Calculated properties

HfSnO₄ (Pmma) (bands: hse06, direction: fastest, kelvin: 300, field: 300, length: 50) was studied in ensemble Monte Carlo (on r2SCAN's valleys corrected by HSE06), where its electron peak velocity v_peak equals 2.28 10⁷ cm/s, its field required for 90% of maximum electron velocity equals 470 kV/cm, its electron peak-velocity field equals 670 kV/cm, its relative decrease in electron velocity between the peak-velocity field and twice that field equals 26 %, its electron drift velocity under an applied field of 300 kV/cm equals 1.65 10⁷ cm/s and its ensemble-averaged electron energy at a field strength of 300 kV/cm equals 0.088 eV. Within r2SCAN+rVV10, Li2Ba2ThS5 (C2/m) is found to have an enthalpy of formation of -2.2 eV atom⁻¹. Nd4NiMn3O12 (P-1) was studied in r2SCAN+U, where its shear elastic modulus equals 77 GPa and its tensile modulus equals 202 GPa. MgPdBi₂ (P4/nmm) was studied in r2SCAN+rVV10, where its atomic volume equals 24 A^3/atom.